Relaxed structures from a DFT study of Re on W's site at the ⟨100⟩ edge dislocation in W (Im-3m)

They can include metastable forms and reference structures, such as a clean host or a free molecule. Learned potentials proposed many of the starting structures, and made any amorphous part.

The defect in the dipole's cell (ReW587), relaxed in PBEsol with the first 382 atoms held:
588
Lattice="33.445 0 0 0.0809 31.2054 2.2307 0 0 8.9226" pbc="T T T"
W 15.821 0.064 2.232
W 12.425 0.322 2.232
W 24.232 1.835 2.231
W 20.968 1.888 2.232
W 27.504 1.912 2.231
W 30.802 2.045 2.232
W 17.658 2.068 2.232
W 0.664 2.185 2.232
W 3.999 2.333 2.232
W 14.274 2.309 2.232
W 7.396 2.539 2.232
W 10.779 2.627 2.232
W 22.636 4.068 2.231
W 25.859 4.076 2.231
W 19.402 4.161 2.232
W 29.096 4.163 2.231
W 16.137 4.323 2.232
W 32.348 4.284 2.231
W 2.171 4.414 2.232
W 12.809 4.541 2.233
W 5.481 4.56 2.232
W 8.957 4.834 2.232
W 21.084 6.326 2.231
W 24.266 6.288 2.231
W 27.449 6.329 2.231
W 17.896 6.437 2.232
W 30.641 6.422 2.231
W 0.392 6.541 2.232
W 14.69 6.59 2.232
W 3.595 6.667 2.232
W 11.393 6.681 2.233
W 6.807 6.814 2.232
W 22.718 8.534 2.231
W 25.854 8.534 2.232
W 19.59 8.608 2.232
W 28.993 8.598 2.231
W 16.487 8.743 2.232
W 32.126 8.707 2.232
W 1.792 8.837 2.232
W 13.454 8.913 2.232
W 4.85 8.987 2.232
W 7.802 9.185 2.233
W 10.563 9.183 2.232
W 21.205 10.814 2.231
W 24.3 10.77 2.231
W 27.401 10.803 2.231
W 18.135 10.932 2.232
W 30.495 10.9 2.231
W 0.12 11.032 2.232
W 15.109 11.109 2.232
W 3.159 11.185 2.232
W 12.132 11.34 2.232
W 6.156 11.366 2.233
W 9.147 11.52 2.232
W 22.769 13.034 2.231
W 25.846 13.027 2.231
W 19.71 13.134 2.232
W 28.918 13.105 2.231
W 31.969 13.237 2.232
W 16.683 13.304 2.232
W 13.679 13.516 2.232
W 21.245 15.331 2.231
W 24.306 15.262 2.231
W 27.367 15.314 2.231
W 30.408 15.446 2.232
W 18.22 15.505 2.232
W 15.21 15.702 2.232
W 22.773 17.513 2.232
W 25.827 17.508 2.231
W 28.854 17.647 2.232
W 19.751 17.691 2.232
W 16.747 17.902 2.232
W 24.283 19.686 2.232
W 27.274 19.84 2.231
W 21.297 19.866 2.232
W 18.321 20.097 2.232
W 22.867 22.024 2.232
W 25.628 22.022 2.231
W 19.975 22.294 2.232
W 16.943 22.464 2.232
W 26.622 24.393 2.232
W 22.036 24.525 2.231
W 18.74 24.617 2.232
W 24.471 26.372 2.232
W 27.949 26.646 2.232
W 20.621 26.665 2.232
W 17.293 26.883 2.232
W 22.651 28.58 2.232
W 26.033 28.667 2.232
W 19.156 28.898 2.232
W 29.43 28.874 2.232
W 15.771 29.138 2.232
W 24.314 30.817 2.231
W 21.004 30.885 2.232
W 27.634 30.936 2.232
W 17.608 31.142 2.232
W 30.98 31.095 2.232
W 14.101 0.205 4.463
W 22.601 1.844 4.462
W 25.863 1.861 4.462
W 19.317 1.969 4.462
W 29.15 1.976 4.462
W 32.454 2.115 4.462
W 15.971 2.182 4.463
W 2.324 2.257 4.463
W 5.684 2.424 4.463
W 12.457 2.529 4.462
W 9.075 2.605 4.463
W 21.022 4.102 4.462
W 24.245 4.059 4.462
W 27.475 4.113 4.462
W 17.77 4.238 4.462
W 30.719 4.221 4.462
W 0.532 4.348 4.462
W 14.488 4.428 4.463
W 3.808 4.481 4.462
W 7.179 4.674 4.463
W 10.594 4.912 4.462
W 22.674 6.297 4.462
W 25.855 6.3 4.462
W 19.489 6.374 4.462
W 29.042 6.37 4.462
W 16.29 6.512 4.463
W 32.237 6.48 4.462
W 1.988 6.603 4.462
W 5.187 6.731 4.463
W 13.061 6.655 4.463
W 8.479 6.904 4.462
W 24.284 8.525 4.462
W 21.151 8.563 4.462
W 27.423 8.559 4.462
W 30.56 8.65 4.462
W 18.032 8.67 4.462
W 0.24 8.77 4.463
W 14.951 8.826 4.463
W 3.329 8.908 4.463
W 11.968 9.009 4.462
W 6.335 9.067 4.464
W 9.197 9.36 4.463
W 22.75 10.782 4.462
W 25.85 10.777 4.462
W 28.95 10.845 4.462
W 19.666 10.865 4.462
W 16.614 11.014 4.463
W 32.033 10.962 4.462
W 1.644 11.107 4.463
W 13.614 11.212 4.463
W 4.661 11.273 4.463
W 7.637 11.475 4.463
W 10.658 11.481 4.463
W 24.307 13.019 4.462
W 21.236 13.073 4.462
W 27.384 13.057 4.462
W 18.192 13.211 4.462
W 30.446 13.166 4.462
W 0.043 13.313 4.463
W 15.179 13.408 4.463
W 12.176 13.619 4.463
W 22.773 15.28 4.462
W 25.84 15.273 4.462
W 19.729 15.409 4.462
W 28.889 15.375 4.462
W 16.715 15.603 4.463
W 24.299 17.484 4.462
W 21.254 17.587 4.462
W 27.344 17.567 4.462
W 18.251 17.799 4.463
W 22.772 19.725 4.462
W 25.793 19.731 4.462
W 28.769 19.934 4.463
W 19.815 19.994 4.463
W 16.815 20.193 4.462
W 24.233 21.846 4.462
W 27.095 22.14 4.462
W 21.462 22.197 4.463
W 18.479 22.38 4.463
W 24.951 24.303 4.463
W 28.242 24.476 4.462
W 20.368 24.551 4.462
W 17.139 24.695 4.463
W 22.834 26.295 4.463
W 26.25 26.533 4.463
W 18.942 26.778 4.462
W 24.354 28.601 4.462
W 20.972 28.678 4.463
W 27.746 28.783 4.462
W 17.459 29.025 4.463
W 22.663 30.819 4.462
W 25.969 30.86 4.463
W 19.329 31.001 4.462
W 29.31 31.017 4.463
W 15.821 0.064 6.694
W 12.425 0.322 6.694
W 24.232 1.835 6.693
W 20.968 1.888 6.693
W 27.504 1.912 6.693
W 30.802 2.045 6.693
W 17.658 2.068 6.693
W 0.664 2.185 6.693
W 3.999 2.333 6.693
W 14.274 2.309 6.694
W 7.396 2.539 6.694
W 10.779 2.627 6.694
W 22.636 4.068 6.693
W 25.859 4.076 6.693
W 19.402 4.161 6.693
W 29.096 4.163 6.693
W 16.137 4.323 6.693
W 32.348 4.284 6.693
W 2.171 4.414 6.693
W 12.809 4.541 6.694
W 5.481 4.56 6.694
W 8.957 4.834 6.694
W 21.084 6.326 6.693
W 24.266 6.288 6.693
W 27.449 6.329 6.693
W 17.896 6.437 6.693
W 30.641 6.422 6.693
W 0.392 6.541 6.693
W 14.69 6.59 6.693
W 3.595 6.667 6.693
W 11.393 6.681 6.694
W 6.807 6.814 6.693
W 22.718 8.534 6.693
W 25.854 8.534 6.693
W 19.59 8.608 6.693
W 28.993 8.598 6.693
W 16.487 8.743 6.693
W 32.126 8.707 6.693
W 1.792 8.837 6.693
W 13.454 8.913 6.693
W 4.85 8.987 6.694
W 7.802 9.185 6.694
W 10.563 9.183 6.694
W 21.205 10.814 6.693
W 24.3 10.77 6.692
W 27.401 10.803 6.693
W 18.135 10.932 6.693
W 30.495 10.9 6.693
W 0.12 11.032 6.693
W 15.109 11.109 6.693
W 3.159 11.185 6.693
W 12.132 11.34 6.693
W 6.156 11.366 6.694
W 9.147 11.52 6.694
W 22.769 13.034 6.693
W 25.846 13.027 6.693
W 19.71 13.134 6.693
W 28.918 13.105 6.693
W 31.969 13.237 6.693
W 16.683 13.304 6.693
W 13.679 13.516 6.694
W 21.245 15.331 6.693
W 24.306 15.262 6.693
W 27.367 15.314 6.692
W 30.408 15.446 6.693
W 18.22 15.505 6.693
W 15.21 15.702 6.693
W 22.773 17.513 6.693
W 25.827 17.508 6.693
W 28.854 17.647 6.693
W 19.751 17.691 6.693
W 16.747 17.902 6.693
W 24.283 19.686 6.693
W 27.274 19.84 6.693
W 21.297 19.866 6.693
W 18.321 20.097 6.693
W 22.867 22.024 6.693
W 25.628 22.022 6.692
W 19.975 22.294 6.693
W 16.943 22.464 6.693
W 26.622 24.393 6.693
W 22.036 24.525 6.692
W 18.74 24.617 6.693
W 24.471 26.372 6.693
W 27.949 26.646 6.693
W 20.621 26.665 6.693
W 17.293 26.883 6.693
W 22.651 28.58 6.693
W 26.033 28.667 6.693
W 19.156 28.898 6.693
W 29.43 28.874 6.694
W 15.771 29.138 6.694
W 24.314 30.817 6.693
W 21.004 30.885 6.693
W 27.634 30.936 6.693
W 17.608 31.142 6.693
W 30.98 31.095 6.693
W 14.101 0.205 8.925
W 22.601 1.844 8.924
W 25.863 1.861 8.924
W 19.317 1.969 8.924
W 29.15 1.976 8.924
W 32.454 2.115 8.924
W 15.971 2.182 8.924
W 2.324 2.257 8.924
W 5.684 2.424 8.925
W 12.457 2.529 8.924
W 9.075 2.605 8.925
W 21.022 4.102 8.924
W 24.245 4.059 8.924
W 27.475 4.113 8.924
W 17.77 4.238 8.924
W 30.719 4.221 8.924
W 0.532 4.348 8.924
W 14.488 4.428 8.925
W 3.808 4.481 8.924
W 7.179 4.674 8.924
W 10.594 4.912 8.924
W 22.674 6.297 8.924
W 25.855 6.3 8.924
W 19.489 6.374 8.924
W 29.042 6.37 8.923
W 16.29 6.512 8.924
W 32.237 6.48 8.924
W 1.988 6.603 8.924
W 5.187 6.731 8.925
W 13.061 6.655 8.925
W 8.479 6.904 8.924
W 24.284 8.525 8.924
W 21.151 8.563 8.924
W 27.423 8.559 8.924
W 30.56 8.65 8.924
W 18.032 8.67 8.924
W 0.24 8.77 8.924
W 14.951 8.826 8.924
W 3.329 8.908 8.924
W 11.968 9.009 8.924
W 6.335 9.067 8.925
W 9.196 9.36 8.925
W 22.75 10.782 8.924
W 25.85 10.777 8.924
W 28.95 10.845 8.924
W 19.666 10.865 8.924
W 16.614 11.014 8.925
W 32.033 10.962 8.924
W 1.644 11.107 8.925
W 13.614 11.212 8.924
W 4.661 11.273 8.925
W 7.637 11.475 8.925
W 10.658 11.481 8.925
W 24.307 13.019 8.924
W 21.236 13.073 8.924
W 27.384 13.057 8.924
W 18.192 13.211 8.924
W 30.446 13.166 8.924
W 0.043 13.313 8.925
W 15.179 13.408 8.924
W 12.176 13.619 8.925
W 22.773 15.28 8.924
W 25.84 15.273 8.924
W 19.729 15.409 8.924
W 28.889 15.375 8.924
W 16.715 15.603 8.924
W 24.299 17.484 8.923
W 21.254 17.587 8.923
W 27.344 17.567 8.923
W 18.251 17.799 8.923
W 22.772 19.725 8.923
W 25.793 19.731 8.923
W 28.769 19.934 8.923
W 19.815 19.994 8.923
W 16.815 20.193 8.923
W 24.233 21.846 8.923
W 27.095 22.14 8.923
W 21.462 22.197 8.924
W 18.479 22.38 8.923
W 24.951 24.303 8.924
W 28.242 24.476 8.923
W 20.368 24.551 8.923
W 17.139 24.695 8.923
W 22.834 26.295 8.924
W 26.25 26.533 8.923
W 18.942 26.778 8.923
W 24.354 28.601 8.923
W 20.972 28.678 8.924
W 27.746 28.783 8.923
W 17.459 29.025 8.923
W 22.663 30.819 8.923
W 25.969 30.86 8.923
W 19.329 31.001 8.923
W 29.31 31.017 8.923
W 2.45 0.112 2.232
W 5.795 0.269 2.232
W 9.115 0.389 2.233
W 1.558 13.393 2.232
W 4.576 13.56 2.232
W 7.603 13.699 2.233
W 10.657 13.694 2.233
W 33.437 15.603 2.232
W 3.022 15.76 2.232
W 6.063 15.895 2.233
W 9.124 15.945 2.232
W 12.184 15.875 2.232
W 31.873 17.815 2.232
W 1.461 17.97 2.232
W 4.512 18.104 2.234
W 13.719 18.073 2.232
W 7.584 18.182 2.234
W 10.66 18.173 2.232
W 30.271 20.022 2.232
W 33.311 20.175 2.232
W 2.937 20.308 2.234
W 15.294 20.275 2.232
W 6.029 20.409 2.237
W 9.128 20.438 2.235
W 12.223 20.393 2.232
W 28.58 22.219 2.232
W 31.639 22.37 2.232
W 1.306 22.499 2.232
W 4.439 22.609 2.236
W 13.838 22.599 2.232
W 7.573 22.673 2.236
W 10.709 22.672 2.233
W 29.834 24.54 2.232
W 33.039 24.666 2.232
W 2.791 24.783 2.235
W 15.533 24.769 2.232
W 5.981 24.872 2.238
W 9.162 24.916 2.235
W 12.344 24.88 2.233
W 31.259 26.792 2.232
W 1.082 26.922 2.233
W 4.334 27.042 2.234
W 14.027 27.045 2.232
W 7.57 27.128 2.234
W 10.793 27.137 2.232
W 32.765 29.022 2.232
W 2.628 29.161 2.232
W 5.925 29.293 2.233
W 12.461 29.318 2.232
W 9.197 29.371 2.232
W 0.783 0.036 4.463
W 4.12 0.189 4.463
W 7.46 0.345 4.463
W 10.766 0.387 4.463
W 3.068 13.475 4.463
W 6.086 13.64 4.463
W 9.13 13.722 4.463
W 31.923 15.524 4.463
W 1.507 15.684 4.463
W 4.541 15.833 4.463
W 13.7 15.798 4.463
W 7.59 15.935 4.464
W 10.656 15.927 4.463
W 30.362 17.732 4.463
W 33.387 17.894 4.462
W 2.983 18.039 4.463
W 15.238 17.996 4.462
W 12.194 18.133 4.463
W 6.046 18.154 4.463
W 9.123 18.186 4.463
W 31.787 20.101 4.463
W 1.4 20.245 4.463
W 13.762 20.342 4.463
W 4.482 20.366 4.463
W 7.576 20.434 4.463
W 10.677 20.425 4.463
W 30.102 22.299 4.463
W 33.194 22.437 4.463
W 15.397 22.537 4.463
W 2.877 22.558 4.464
Re 6.008 22.648 4.463
W 12.275 22.643 4.463
W 9.139 22.681 4.463
W 31.442 24.603 4.463
W 1.196 24.726 4.463
W 4.391 24.834 4.464
W 13.939 24.833 4.463
W 7.571 24.903 4.464
W 10.753 24.909 4.463
W 29.621 26.726 4.463
W 32.898 26.858 4.463
W 2.71 26.986 4.463
W 15.66 26.969 4.463
W 5.955 27.09 4.464
W 9.185 27.149 4.464
W 12.408 27.104 4.463
W 31.106 28.95 4.463
W 0.976 29.09 4.463
W 4.28 29.23 4.463
W 14.112 29.237 4.463
W 7.566 29.345 4.463
W 10.828 29.362 4.463
W 32.647 31.17 4.462
W 2.45 0.111 6.693
W 5.795 0.269 6.694
W 9.115 0.389 6.694
W 1.558 13.393 6.694
W 4.576 13.56 6.694
W 7.603 13.698 6.694
W 10.657 13.694 6.694
W 33.437 15.603 6.694
W 3.022 15.76 6.694
W 6.063 15.895 6.695
W 9.124 15.944 6.694
W 12.184 15.875 6.694
W 31.873 17.815 6.693
W 1.461 17.97 6.694
W 4.512 18.104 6.693
W 13.719 18.073 6.693
W 7.583 18.182 6.693
W 10.66 18.173 6.694
W 30.271 20.022 6.693
W 33.311 20.174 6.694
W 2.937 20.308 6.692
W 15.294 20.275 6.693
W 6.029 20.409 6.69
W 9.128 20.438 6.693
W 12.223 20.393 6.694
W 28.58 22.219 6.693
W 31.639 22.37 6.694
W 1.306 22.499 6.694
W 4.439 22.609 6.691
W 13.838 22.599 6.694
W 7.573 22.673 6.691
W 10.709 22.672 6.694
W 29.834 24.54 6.693
W 33.039 24.666 6.694
W 2.791 24.783 6.692
W 15.533 24.769 6.693
W 5.981 24.872 6.69
W 9.162 24.917 6.692
W 12.344 24.88 6.694
W 31.259 26.792 6.694
W 1.082 26.922 6.694
W 4.334 27.041 6.693
W 14.027 27.045 6.693
W 7.57 27.128 6.693
W 10.793 27.138 6.694
W 32.765 29.022 6.693
W 2.628 29.161 6.694
W 5.925 29.293 6.694
W 12.461 29.319 6.694
W 9.197 29.371 6.694
W 0.783 0.036 8.924
W 4.119 0.189 8.924
W 7.46 0.345 8.924
W 10.766 0.387 8.925
W 3.068 13.475 8.924
W 6.086 13.64 8.925
W 9.13 13.723 8.925
W 31.923 15.524 8.924
W 1.507 15.684 8.924
W 4.541 15.834 8.925
W 13.7 15.798 8.924
W 7.59 15.935 8.925
W 10.656 15.927 8.925
W 30.362 17.732 8.924
W 33.387 17.894 8.924
W 2.984 18.041 8.924
W 15.238 17.996 8.924
W 12.194 18.134 8.924
W 6.046 18.156 8.925
W 9.122 18.189 8.925
W 31.786 20.1 8.924
W 1.397 20.244 8.925
W 13.763 20.342 8.924
W 4.48 20.365 8.924
W 7.579 20.433 8.924
W 10.679 20.424 8.925
W 30.101 22.299 8.924
W 33.19 22.437 8.924
W 15.398 22.537 8.924
W 2.868 22.557 8.925
W 6.007 22.647 8.925
W 12.279 22.643 8.924
W 9.147 22.681 8.925
W 31.442 24.603 8.924
W 1.193 24.727 8.925
W 4.387 24.834 8.925
W 13.939 24.833 8.924
W 7.574 24.903 8.925
W 10.755 24.91 8.925
W 29.621 26.726 8.924
W 32.898 26.858 8.924
W 2.711 26.984 8.925
W 15.66 26.969 8.924
W 5.955 27.088 8.925
W 9.184 27.146 8.925
W 12.408 27.104 8.924
W 31.105 28.95 8.924
W 0.976 29.091 8.924
W 4.28 29.229 8.924
W 14.112 29.237 8.924
W 7.566 29.344 8.925
W 10.828 29.363 8.925
W 32.647 31.17 8.924

The defect in the perfect supercell (ReW251), relaxed in PBEsol with the first 46 atoms held:
252
Lattice="22.0824 0 0 11.0412 20.0759 0 0 0 8.9226" pbc="T T T"
W 11.041 2.231 0
W 11.041 6.692 0
W 9.464 8.923 0
W 12.619 8.923 0
W 17.35 11.153 0
W 20.505 11.153 0
W 23.66 11.153 0
W 26.814 11.153 0
W 22.082 13.384 0
W 22.082 17.845 0
W 11.041 0 2.231
W 11.041 4.461 2.231
W 9.464 6.692 2.231
W 12.619 6.692 2.231
W 7.887 8.923 2.231
W 11.041 8.923 2.231
W 14.196 8.923 2.231
W 18.928 11.153 2.231
W 22.082 11.153 2.231
W 25.237 11.153 2.231
W 20.505 13.384 2.231
W 23.66 13.384 2.231
W 22.082 15.615 2.231
W 11.041 2.231 4.461
W 11.041 6.692 4.461
W 9.464 8.923 4.461
W 12.619 8.923 4.461
W 17.35 11.153 4.461
W 20.505 11.153 4.461
W 23.66 11.153 4.461
W 26.814 11.153 4.461
W 22.082 13.384 4.461
W 22.082 17.845 4.461
W 11.041 0 6.692
W 11.041 4.461 6.692
W 9.464 6.692 6.692
W 12.619 6.692 6.692
W 7.887 8.923 6.692
W 11.041 8.923 6.692
W 14.196 8.923 6.692
W 18.928 11.153 6.692
W 22.082 11.153 6.692
W 25.237 11.153 6.692
W 20.505 13.384 6.692
W 23.66 13.384 6.692
W 22.082 15.615 6.692
Re 0 0 -0.001
W 3.147 0.001 -0.001
W 6.305 0 0
W 9.463 0 0
W 12.619 0 0
W 15.777 0 0
W 18.935 0 -0.001
W 1.574 2.227 0
W 4.729 2.231 0
W 7.885 2.23 0
W 14.197 2.23 0
W 17.354 2.23 -0.001
W 20.508 2.227 -0.001
W 3.155 4.462 0
W 6.309 4.461 0
W 9.464 4.461 0
W 12.618 4.461 0
W 15.773 4.461 0
W 18.927 4.462 0
W 22.082 4.457 0
W 4.731 6.691 0
W 7.886 6.692 0
W 14.196 6.692 0
W 17.351 6.691 0
W 20.506 6.691 0
W 23.659 6.691 0
W 6.309 8.923 0
W 15.773 8.923 0
W 18.928 8.922 0
W 22.082 8.922 0
W 25.237 8.922 0
W 7.887 11.154 0
W 11.041 11.154 0
W 14.196 11.154 0
W 9.464 13.385 0
W 12.618 13.385 0
W 15.773 13.385 0
W 18.927 13.384 0
W 25.237 13.384 0
W 28.392 13.385 0
W 11.041 15.619 -0.001
W 14.196 15.614 0
W 17.35 15.615 0
W 20.505 15.615 0
W 23.66 15.615 0
W 26.814 15.615 0
W 29.968 15.614 -0.001
W 12.615 17.849 -0.001
W 15.77 17.846 0
W 18.926 17.846 0
W 25.238 17.846 0
W 28.394 17.846 -0.001
W 1.575 0 2.227
W 4.729 0 2.231
W 7.885 0 2.231
W 14.197 0 2.231
W 17.353 0 2.23
W 20.508 0 2.227
W 3.153 2.229 2.228
W 6.308 2.231 2.23
W 9.463 2.231 2.231
W 12.619 2.23 2.231
W 15.774 2.23 2.231
W 18.93 2.229 2.228
W 22.083 2.225 2.226
W 4.731 4.461 2.231
W 7.886 4.461 2.231
W 14.196 4.461 2.231
W 17.351 4.46 2.231
W 20.505 4.458 2.229
W 23.659 4.459 2.229
W 6.309 6.692 2.231
W 15.773 6.692 2.231
W 18.928 6.691 2.231
W 22.082 6.69 2.231
W 25.237 6.692 2.231
W 17.351 8.922 2.231
W 20.505 8.921 2.231
W 23.659 8.922 2.231
W 26.814 8.922 2.231
W 6.31 11.154 2.23
W 9.464 11.155 2.231
W 12.618 11.154 2.231
W 15.773 11.154 2.231
W 7.887 13.384 2.231
W 11.041 13.386 2.231
W 14.195 13.384 2.231
W 17.35 13.384 2.231
W 26.814 13.384 2.231
W 9.464 15.617 2.229
W 12.618 15.618 2.229
W 15.773 15.615 2.231
W 18.927 15.615 2.231
W 25.237 15.615 2.231
W 28.392 15.616 2.231
W 14.194 17.847 2.228
W 17.349 17.845 2.23
W 20.505 17.846 2.23
W 23.66 17.845 2.231
W 26.815 17.846 2.23
W 29.971 17.847 2.228
W 11.041 17.852 2.226
W 0 0 4.461
W 3.156 0 4.461
W 6.309 0 4.461
W 9.463 0 4.461
W 12.619 0 4.461
W 15.773 0 4.461
W 18.927 0 4.461
W 1.577 2.227 4.461
W 4.731 2.231 4.461
W 7.886 2.231 4.461
W 14.196 2.23 4.461
W 17.351 2.231 4.461
W 20.506 2.227 4.461
W 3.154 4.46 4.461
W 6.309 4.461 4.461
W 9.464 4.461 4.461
W 12.619 4.461 4.461
W 15.773 4.461 4.461
W 18.928 4.46 4.461
W 22.083 4.456 4.461
W 4.732 6.691 4.461
W 7.886 6.692 4.461
W 14.196 6.692 4.461
W 17.351 6.691 4.461
W 20.506 6.69 4.461
W 23.659 6.69 4.461
W 6.309 8.923 4.461
W 15.773 8.923 4.461
W 18.928 8.922 4.461
W 22.082 8.922 4.461
W 25.237 8.922 4.461
W 7.887 11.154 4.461
W 11.041 11.155 4.461
W 14.195 11.154 4.461
W 9.464 13.386 4.461
W 12.618 13.386 4.461
W 15.773 13.385 4.461
W 18.927 13.384 4.461
W 25.237 13.384 4.461
W 28.392 13.385 4.461
W 11.041 15.62 4.461
W 14.195 15.616 4.461
W 17.35 15.615 4.461
W 20.505 15.615 4.461
W 23.66 15.615 4.461
W 26.814 15.615 4.461
W 29.969 15.616 4.461
W 12.618 17.849 4.46
W 15.773 17.845 4.461
W 18.927 17.846 4.461
W 25.238 17.845 4.461
W 28.392 17.845 4.461
W 31.546 17.849 4.46
W 1.575 0 6.694
W 4.729 0 6.691
W 7.885 0 6.692
W 14.197 0 6.692
W 17.353 0 6.691
W 20.507 0 6.694
W 3.152 2.229 6.693
W 6.308 2.231 6.692
W 9.463 2.231 6.692
W 12.619 2.231 6.692
W 15.774 2.231 6.692
W 18.93 2.229 6.693
W 22.083 2.225 6.696
W 4.731 4.461 6.691
W 7.886 4.461 6.692
W 14.196 4.461 6.692
W 17.351 4.461 6.691
W 20.505 4.458 6.693
W 23.659 4.459 6.693
W 6.309 6.692 6.692
W 15.773 6.692 6.692
W 18.928 6.691 6.691
W 22.083 6.69 6.691
W 25.237 6.692 6.692
W 17.351 8.922 6.692
W 20.505 8.922 6.692
W 23.659 8.922 6.692
W 26.814 8.922 6.692
W 6.309 11.154 6.692
W 9.464 11.154 6.692
W 12.618 11.154 6.692
W 15.773 11.154 6.692
W 7.886 13.384 6.692
W 11.041 13.386 6.691
W 14.195 13.384 6.691
W 17.35 13.384 6.692
W 26.814 13.384 6.692
W 9.464 15.617 6.692
W 12.618 15.618 6.692
W 15.772 15.616 6.691
W 18.927 15.615 6.692
W 25.237 15.615 6.692
W 28.392 15.615 6.692
W 14.193 17.847 6.693
W 17.349 17.846 6.692
W 20.504 17.846 6.692
W 23.66 17.845 6.692
W 26.815 17.846 6.692
W 29.971 17.847 6.693
W 11.041 17.851 6.695
W 31.549 17.849 8.921
